Calculated properties

* Heusler GaCu2Sc (Fm-3m, #225): r²SCAN + Boltzmann transport with electron-phonon scattering (remark: this method missed its lab check on Hall coefficients for a constant mean free path; may not be converged) ordinary weak-field Hall coefficient at 295 K (negative if electron-like) 0.227 ×10⁻¹⁰ m³/C, phonon-limited Hall mobility at 295 K 1.3 cm²/(V s)
* orthorhombic TlLi2 (Cmcm, #63), r²SCAN geometry, a < c < b setting: LAK + Boltzmann transport with a constant mean free path (remark: the same calculation in r2SCAN missed its lab check) ordinary weak-field Hall coefficient at 295 K (negative if electron-like) (field along a) 2.74 ×10⁻¹⁰ m³/C, ordinary weak-field Hall coefficient at 295 K (negative if electron-like) (field along b) 1.86 ×10⁻¹⁰ m³/C, ordinary weak-field Hall coefficient at 295 K (negative if electron-like) (field along c) 0.938 ×10⁻¹⁰ m³/C, ordinary weak-field Hall coefficient at 295 K (negative if electron-like) (averaged over directions) 1.84 ×10⁻¹⁰ m³/C
* tetragonal AgPd5P (P4/mmm, #123), crystal structure from r2SCAN: HSE06 + Boltzmann transport with a constant mean free path (remark: the same calculation in r2SCAN missed its lab check) ordinary weak-field Hall coefficient at 295 K (negative if electron-like) (field along a) -2.32 ×10⁻¹⁰ m³/C, ordinary weak-field Hall coefficient at 295 K (negative if electron-like) (field along c) -0.095 ×10⁻¹⁰ m³/C, ordinary weak-field Hall coefficient at 295 K (negative if electron-like) (averaged over directions) -1.58 ×10⁻¹⁰ m³/C
* ZrCu2P2 (P-3m1), r2SCAN structure: PBEsol + Boltzmann transport with a constant relaxation time (remark: the same calculation in r2SCAN missed its lab check on Hall coefficients for a constant mean free path; the mean Hall coefficient's sign depends on the scattering that is assumed) ordinary weak-field Hall coefficient at 295 K (negative if electron-like) (field along a) -4.87 ×10⁻¹⁰ m³/C, ordinary weak-field Hall coefficient at 295 K (negative if electron-like) (field along c) 18.3 ×10⁻¹⁰ m³/C, ordinary weak-field Hall coefficient at 295 K (negative if electron-like) (averaged over directions) 2.85 ×10⁻¹⁰ m³/C
* tetragonal Ga5CoLu (P4/mmm, #123), crystal structure from r2SCAN: r²SCAN + Boltzmann transport with a constant mean free path (remark: this method missed its lab check; the mean Hall coefficient's sign depends on the scattering that is assumed; the bands' parts of the mean Hall coefficient nearly cancel, so unequal scattering could change even its sign) ordinary weak-field Hall coefficient at 295 K (negative if electron-like) (field along a) 2.64 ×10⁻¹⁰ m³/C, ordinary weak-field Hall coefficient at 295 K (negative if electron-like) (field along c) -2.35 ×10⁻¹⁰ m³/C, ordinary weak-field Hall coefficient at 295 K (negative if electron-like) (averaged over directions) 0.978 ×10⁻¹⁰ m³/C
* parkerite-type Bi2Ni3Se2, r2SCAN-relaxed structure, c < b < a: r²SCAN + spin-orbit coupling + Boltzmann transport with a constant relaxation time (remark: the same calculation in r2SCAN missed its lab check on Hall coefficients for a constant mean free path) ordinary weak-field Hall coefficient at 295 K (negative if electron-like) (averaged over directions) -0.317 ×10⁻¹⁰ m³/C
* Pt3Sb (I4/mmm), r2SCAN structure: PBEsol + Boltzmann transport with a constant relaxation time (remark: the same calculation in r2SCAN missed its lab check on Hall coefficients for a constant mean free path; so anisotropic that a polycrystal's value can lie far from the mean) ordinary weak-field Hall coefficient at 295 K (negative if electron-like) (field along a) 18.8 ×10⁻¹⁰ m³/C, ordinary weak-field Hall coefficient at 295 K (negative if electron-like) (field along c) 21.1 ×10⁻¹⁰ m³/C, ordinary weak-field Hall coefficient at 295 K (negative if electron-like) (averaged over directions) 19.5 ×10⁻¹⁰ m³/C
* hexagonal CuLaSi (P6_3/mmc, #194), crystal structure from r2SCAN: r²SCAN + spin-orbit coupling + Boltzmann transport with a constant mean free path (remark: the same calculation in r2SCAN missed its lab check; the mean Hall coefficient's sign depends on the scattering that is assumed; so anisotropic that a polycrystal's value can lie far from the mean) ordinary weak-field Hall coefficient at 295 K (negative if electron-like) (field along a) -15.9 ×10⁻¹⁰ m³/C, ordinary weak-field Hall coefficient at 295 K (negative if electron-like) (field along c) -2.86 ×10⁻¹⁰ m³/C, ordinary weak-field Hall coefficient at 295 K (negative if electron-like) (averaged over directions) -11.5 ×10⁻¹⁰ m³/C
* tetragonal titanium dodecaberyllide (TiBe12) (I4/mmm, #139), crystal structure from r2SCAN: LAK + Boltzmann transport with a constant relaxation time (remark: the same calculation in r2SCAN missed its lab check on Hall coefficients for a constant mean free path; so anisotropic that a polycrystal's value can lie far from the mean) ordinary weak-field Hall coefficient at 295 K (negative if electron-like) (field along a) 1.94 ×10⁻¹⁰ m³/C, ordinary weak-field Hall coefficient at 295 K (negative if electron-like) (field along c) 6.37 ×10⁻¹⁰ m³/C, ordinary weak-field Hall coefficient at 295 K (negative if electron-like) (averaged over directions) 3.42 ×10⁻¹⁰ m³/C
* hexagonal SnAuY (P6_3mc, #186), crystal structure from r2SCAN: r²SCAN + Boltzmann transport with a constant mean free path (remark: this method missed its lab check; the mean Hall coefficient's sign depends on the scattering that is assumed; the bands' parts of the mean Hall coefficient nearly cancel, so unequal scattering could change even its sign) ordinary weak-field Hall coefficient at 295 K (negative if electron-like) (field along a) -66.9 ×10⁻¹⁰ m³/C, ordinary weak-field Hall coefficient at 295 K (negative if electron-like) (field along c) 36.2 ×10⁻¹⁰ m³/C, ordinary weak-field Hall coefficient at 295 K (negative if electron-like) (averaged over directions) -32.6 ×10⁻¹⁰ m³/C
* beta-Pt3Nb, structure optimized with r2SCAN, axes chosen so that c > b > a: HSE06 + Boltzmann transport with a constant mean free path (remark: the same calculation in r2SCAN missed its lab check; the mean Hall coefficient's sign depends on the scattering that is assumed; so anisotropic that a polycrystal's value can lie far from the mean) ordinary weak-field Hall coefficient at 295 K (negative if electron-like) (averaged over directions) -4.45 ×10⁻¹⁰ m³/C
* tetragonal Ni2YSi2 (I4/mmm, #139), crystal structure from r2SCAN: LAK + Boltzmann transport with a constant relaxation time (remark: the same calculation in r2SCAN missed its lab check on Hall coefficients for a constant mean free path; the mean Hall coefficient's sign depends on the scattering that is assumed) ordinary weak-field Hall coefficient at 295 K (negative if electron-like) (field along a) 1.40 ×10⁻¹⁰ m³/C, ordinary weak-field Hall coefficient at 295 K (negative if electron-like) (field along c) -1.58 ×10⁻¹⁰ m³/C, ordinary weak-field Hall coefficient at 295 K (negative if electron-like) (averaged over directions) 0.404 ×10⁻¹⁰ m³/C
* NiAs-type PbPt, crystal structure from r2SCAN: r²SCAN + Boltzmann transport with a constant mean free path (remark: this method missed its lab check; the mean Hall coefficient's sign depends on the scattering that is assumed) ordinary weak-field Hall coefficient at 295 K (negative if electron-like) (field along a) -0.477 ×10⁻¹⁰ m³/C, ordinary weak-field Hall coefficient at 295 K (negative if electron-like) (field along c) -0.745 ×10⁻¹⁰ m³/C, ordinary weak-field Hall coefficient at 295 K (negative if electron-like) (averaged over directions) -0.566 ×10⁻¹⁰ m³/C
* orthorhombic Pt3Ta (Pmmn, #59), r²SCAN geometry, a < c < b setting: PBEsol + Boltzmann transport with a constant mean free path (remark: the same calculation in r2SCAN missed its lab check; so anisotropic that a polycrystal's value can lie far from the mean) ordinary weak-field Hall coefficient at 295 K (negative if electron-like) (field along a) 3.10 ×10⁻¹⁰ m³/C, ordinary weak-field Hall coefficient at 295 K (negative if electron-like) (field along b) 2.77 ×10⁻¹⁰ m³/C, ordinary weak-field Hall coefficient at 295 K (negative if electron-like) (field along c) 1.49 ×10⁻¹⁰ m³/C, ordinary weak-field Hall coefficient at 295 K (negative if electron-like) (averaged over directions) 2.45 ×10⁻¹⁰ m³/C
* CuBe2 (Fd-3m), r2SCAN structure: r²SCAN + Boltzmann transport with a constant mean free path (remark: this method missed its lab check; the mean Hall coefficient's sign depends on the scattering that is assumed; the bands' parts of the mean Hall coefficient nearly cancel, so unequal scattering could change even its sign) ordinary weak-field Hall coefficient at 295 K (negative if electron-like) 0.471 ×10⁻¹⁰ m³/C
* LuIr2 (Fd-3m), r2SCAN structure: r²SCAN + Boltzmann transport with a constant relaxation time (remark: this method missed its lab check on Hall coefficients for a constant mean free path; the mean Hall coefficient's sign depends on the scattering that is assumed) ordinary weak-field Hall coefficient at 295 K (negative if electron-like) -2.29 ×10⁻¹⁰ m³/C
* orthorhombic In4Ni2Lu5 (Pbam, #55), DFT-r2SCAN optimised structure, c0 < a0 < b0: HSE06 + Boltzmann transport with a constant mean free path (remark: the same calculation in r2SCAN missed its lab check; so anisotropic that a polycrystal's value can lie far from the mean) ordinary weak-field Hall coefficient at 295 K (negative if electron-like) (field along a) -1.68 ×10⁻¹⁰ m³/C, ordinary weak-field Hall coefficient at 295 K (negative if electron-like) (field along b) 0.893 ×10⁻¹⁰ m³/C, ordinary weak-field Hall coefficient at 295 K (negative if electron-like) (field along c) -11.8 ×10⁻¹⁰ m³/C, ordinary weak-field Hall coefficient at 295 K (negative if electron-like) (averaged over directions) -4.21 ×10⁻¹⁰ m³/C
* CaCd2 (Imma), r2SCAN structure, axes a < b < c: PBEsol + Boltzmann transport with a constant relaxation time (remark: the same calculation in r2SCAN missed its lab check on Hall coefficients for a constant mean free path; a component's sign depends on the scattering that is assumed) ordinary weak-field Hall coefficient at 295 K (negative if electron-like) (field along a) 0.393 ×10⁻¹⁰ m³/C, ordinary weak-field Hall coefficient at 295 K (negative if electron-like) (field along b) 2.80 ×10⁻¹⁰ m³/C, ordinary weak-field Hall coefficient at 295 K (negative if electron-like) (field along c) 0.006 ×10⁻¹⁰ m³/C, ordinary weak-field Hall coefficient at 295 K (negative if electron-like) (averaged over directions) 1.07 ×10⁻¹⁰ m³/C
* orthorhombic PdBaSb2 (Cmcm, #63), r²SCAN geometry, a < c < b setting: HSE06 + Boltzmann transport with a constant mean free path (remark: the same calculation in r2SCAN missed its lab check; without dispersion, so weakly bound layers or chains may lie too far apart; so anisotropic that a polycrystal's value can lie far from the mean) ordinary weak-field Hall coefficient at 295 K (negative if electron-like) (field along a) -6.50 ×10⁻¹⁰ m³/C, ordinary weak-field Hall coefficient at 295 K (negative if electron-like) (field along b) 3.58 ×10⁻¹⁰ m³/C, ordinary weak-field Hall coefficient at 295 K (negative if electron-like) (field along c) 26.8 ×10⁻¹⁰ m³/C, ordinary weak-field Hall coefficient at 295 K (negative if electron-like) (averaged over directions) 7.96 ×10⁻¹⁰ m³/C
* tetragonal Nb4KO6 (P4/mmm, #123), crystal structure from r2SCAN: LAK + Boltzmann transport with a constant mean free path (remark: the same calculation in r2SCAN missed its lab check) ordinary weak-field Hall coefficient at 295 K (negative if electron-like) (field along a) 1.14 ×10⁻¹⁰ m³/C, ordinary weak-field Hall coefficient at 295 K (negative if electron-like) (field along c) 2.42 ×10⁻¹⁰ m³/C, ordinary weak-field Hall coefficient at 295 K (negative if electron-like) (averaged over directions) 1.56 ×10⁻¹⁰ m³/C
* hexagonal Sn2K (P6_3/mmc, #194), crystal structure from r2SCAN: HSE06 + Boltzmann transport with a constant relaxation time (remark: the same calculation in r2SCAN missed its lab check on Hall coefficients for a constant mean free path) ordinary weak-field Hall coefficient at 295 K (negative if electron-like) (field along a) 0.244 ×10⁻¹⁰ m³/C, ordinary weak-field Hall coefficient at 295 K (negative if electron-like) (field along c) -4.17 ×10⁻¹⁰ m³/C, ordinary weak-field Hall coefficient at 295 K (negative if electron-like) (averaged over directions) -1.23 ×10⁻¹⁰ m³/C
* orthorhombic Rh5Zr3 (Cmcm, #63), r2SCAN-optimized geometry with lattice parameters b < c < a: LAK + Boltzmann transport with a constant mean free path (remark: the same calculation in r2SCAN missed its lab check; a component's sign depends on the scattering that is assumed) ordinary weak-field Hall coefficient at 295 K (negative if electron-like) (field along a) -0.249 ×10⁻¹⁰ m³/C, ordinary weak-field Hall coefficient at 295 K (negative if electron-like) (field along b) 0.327 ×10⁻¹⁰ m³/C, ordinary weak-field Hall coefficient at 295 K (negative if electron-like) (field along c) 1.13 ×10⁻¹⁰ m³/C, ordinary weak-field Hall coefficient at 295 K (negative if electron-like) (averaged over directions) 0.403 ×10⁻¹⁰ m³/C
* tetragonal IrSrGe3 (I4mm, #107), crystal structure from r2SCAN: r²SCAN + Boltzmann transport with a constant mean free path (remark: this method missed its lab check; the mean Hall coefficient's sign depends on the scattering that is assumed; the bands' parts of the mean Hall coefficient nearly cancel, so unequal scattering could change even its sign) ordinary weak-field Hall coefficient at 295 K (negative if electron-like) (field along a) -1.31 ×10⁻¹⁰ m³/C, ordinary weak-field Hall coefficient at 295 K (negative if electron-like) (field along c) 2.06 ×10⁻¹⁰ m³/C, ordinary weak-field Hall coefficient at 295 K (negative if electron-like) (averaged over directions) -0.189 ×10⁻¹⁰ m³/C
* tetragonal CdHf2 (I4/mmm, #139): RPBE + Boltzmann transport with electron-phonon scattering (remark: the same calculation in r2SCAN missed its lab check on Hall coefficients for a constant mean free path) ordinary weak-field Hall coefficient at 295 K (negative if electron-like) (field along a) 20.9 ×10⁻¹⁰ m³/C, ordinary weak-field Hall coefficient at 295 K (negative if electron-like) (field along c) 4.20 ×10⁻¹⁰ m³/C, ordinary weak-field Hall coefficient at 295 K (negative if electron-like) (averaged over directions) 15.4 ×10⁻¹⁰ m³/C, phonon-limited Hall mobility at 295 K (from the means over directions) 38 cm²/(V s)
* B2 YRh (Pm-3m), r2SCAN structure: r²SCAN + Boltzmann transport with a constant relaxation time (remark: this method missed its lab check on Hall coefficients for a constant mean free path; the mean Hall coefficient's sign depends on the scattering that is assumed) ordinary weak-field Hall coefficient at 295 K (negative if electron-like) 1.10 ×10⁻¹⁰ m³/C
* rhombohedral Zn7Ta6 (R-3m, #166), crystal structure from r2SCAN: PBEsol + Boltzmann transport with a constant relaxation time (remark: the same calculation in r2SCAN missed its lab check on Hall coefficients for a constant mean free path) ordinary weak-field Hall coefficient at 295 K (negative if electron-like) (field along a) 4.65 ×10⁻¹⁰ m³/C, ordinary weak-field Hall coefficient at 295 K (negative if electron-like) (field along c) -17.2 ×10⁻¹⁰ m³/C, ordinary weak-field Hall coefficient at 295 K (negative if electron-like) (averaged over directions) -2.62 ×10⁻¹⁰ m³/C
* orthorhombic PtHfSi (Pnma, #62), r²SCAN geometry, b < a < c setting: r²SCAN + spin-orbit coupling + Boltzmann transport with a constant relaxation time (remark: the same calculation in r2SCAN missed its lab check on Hall coefficients for a constant mean free path; its Fermi surface is small, so slight doping could change this greatly; the mean Hall coefficient's sign depends on the scattering that is assumed) ordinary weak-field Hall coefficient at 295 K (negative if electron-like) (field along a) -188 ×10⁻¹⁰ m³/C, ordinary weak-field Hall coefficient at 295 K (negative if electron-like) (field along b) 79.7 ×10⁻¹⁰ m³/C, ordinary weak-field Hall coefficient at 295 K (negative if electron-like) (field along c) 37.7 ×10⁻¹⁰ m³/C, ordinary weak-field Hall coefficient at 295 K (negative if electron-like) (averaged over directions) -23.6 ×10⁻¹⁰ m³/C
* cubic GaIrLi2 (F-43m, #216), crystal structure from r2SCAN: HSE06 + Boltzmann transport with a constant mean free path (remark: the same calculation in r2SCAN missed its lab check; the mean Hall coefficient's sign depends on the scattering that is assumed) ordinary weak-field Hall coefficient at 295 K (negative if electron-like) -0.400 ×10⁻¹⁰ m³/C
* orthorhombic RhScGe (Pnma, #62), r²SCAN geometry, b < a < c setting: HSE06 + Boltzmann transport with a constant relaxation time (remark: the same calculation in r2SCAN missed its lab check on Hall coefficients for a constant mean free path; the mean Hall coefficient's sign depends on the scattering that is assumed) ordinary weak-field Hall coefficient at 295 K (negative if electron-like) (field along a) 7.07 ×10⁻¹⁰ m³/C, ordinary weak-field Hall coefficient at 295 K (negative if electron-like) (field along b) 4.65 ×10⁻¹⁰ m³/C, ordinary weak-field Hall coefficient at 295 K (negative if electron-like) (field along c) -1.56 ×10⁻¹⁰ m³/C, ordinary weak-field Hall coefficient at 295 K (negative if electron-like) (averaged over directions) 3.39 ×10⁻¹⁰ m³/C
* BaPdSn3 (I4mm), r2SCAN structure: r²SCAN + spin-orbit coupling + Boltzmann transport with a constant mean free path (remark: the same calculation in r2SCAN missed its lab check; a component's sign depends on the scattering that is assumed) ordinary weak-field Hall coefficient at 295 K (negative if electron-like) (field along a) -1.12 ×10⁻¹⁰ m³/C, ordinary weak-field Hall coefficient at 295 K (negative if electron-like) (field along c) 3.75 ×10⁻¹⁰ m³/C, ordinary weak-field Hall coefficient at 295 K (negative if electron-like) (averaged over directions) 0.504 ×10⁻¹⁰ m³/C
* CaCdGe (P-62m), r2SCAN structure: r²SCAN + spin-orbit coupling + Boltzmann transport with a constant mean free path (remark: the same calculation in r2SCAN missed its lab check; its Fermi surface is small, so slight doping could change this greatly; a component's sign depends on the scattering that is assumed) ordinary weak-field Hall coefficient at 295 K (negative if electron-like) (field along a) -14.4 ×10⁻¹⁰ m³/C, ordinary weak-field Hall coefficient at 295 K (negative if electron-like) (field along c) -185 ×10⁻¹⁰ m³/C, ordinary weak-field Hall coefficient at 295 K (negative if electron-like) (averaged over directions) -71.1 ×10⁻¹⁰ m³/C
* orthorhombic RuTaP (Pnma, #62), r²SCAN geometry, b < a < c setting: HSE06 + Boltzmann transport with a constant mean free path (remark: the same calculation in r2SCAN missed its lab check; a component's sign depends on the scattering that is assumed; so anisotropic that a polycrystal's value can lie far from the mean) ordinary weak-field Hall coefficient at 295 K (negative if electron-like) (field along a) 8.79 ×10⁻¹⁰ m³/C, ordinary weak-field Hall coefficient at 295 K (negative if electron-like) (field along b) -2.57 ×10⁻¹⁰ m³/C, ordinary weak-field Hall coefficient at 295 K (negative if electron-like) (field along c) -11.2 ×10⁻¹⁰ m³/C, ordinary weak-field Hall coefficient at 295 K (negative if electron-like) (averaged over directions) -1.67 ×10⁻¹⁰ m³/C